Computed values

CaNpTiO6 (P-31c) / r²SCAN+U / magnitude of the Ti quadrupole coupling constant: 8.81 MHz / highest nuclear quadrupole resonance frequency of titanium: 1.89 MHz / electric field gradient Vzz at O: -2.63 ×10²¹ V/m² / EFG asymmetry parameter η at the O site: 0.64 / magnitude of the O quadrupole coupling constant: 1.63 MHz / highest nuclear quadrupole resonance frequency of oxygen: 0.458 MHz
MgRh2Al2 (P4/mbm) / r²SCAN / average Bader volume of Mg: 6.0 Å3 / average Bader volume of Rh: 27.0 Å3 / average Bader volume of Al: 6.8 Å3
Ba2Mg5Ag5 (Pmmm) / r²SCAN / stiffness coefficient c11: 62.2 GPa / stiffness coefficient c12: 31.0 GPa / stiffness coefficient c13: 40.3 GPa / stiffness coefficient c22: 63.3 GPa / stiffness coefficient c23: 26.3 GPa / stiffness coefficient c33: 61.9 GPa
ErBi2O4Cl (P4/mmm) / r²SCAN / shear elastic modulus: 42.8 GPa / Young's modulus of elasticity: 109 GPa / lateral contraction ratio ν: 0.27 / mass density: 8.61 g cm⁻³ / bulk modulus under hydrostatic loading: 71.0 GPa / A^U: 1.9
FeCu6Zn3 (P21/m) / r²SCAN / calculated Eg: 0.00 eV
BaSc2Pt2 (I4/mmm) / r²SCAN / CIELAB lightness: 74 / CIELAB a* (+ red, − green): 7 / color parameter b*: 12 / CIELAB chroma C*: 14
Ac2AgNiO6 (P2_1/c) / r²SCAN+U / actinium 5f occupation number per atom: 0.4 / occupied Ac 5f band centre relative to EF: -2.83 eV / oxygen 2p occupation number per atom: 4.8 / occupied O 2p band centre relative to EF: -2.68 eV
K2AgCl3F (Immm) / r²SCAN+rVV10 / R at λ = 450 nm: 4 % / R at λ = 550 nm: 9 % / R at λ = 633 nm: 20 % / R at λ = 650 nm: 24 %